Crystal & Method & Remark & Activation barrier from the adsorbed reactant [eV] \\
\hline
formation of MoF* and NH* from Mo(NH)F* on the Mo/N-terminated (001) facet of β-phase Mo2N & r2SCAN+rVV10//rev-vdW-DF2 & the same calculation in rev-vdW-DF2 missed its lab check; the barrier may be far too high, as the path may not begin at the reactant's lowest pose & 1.33 \\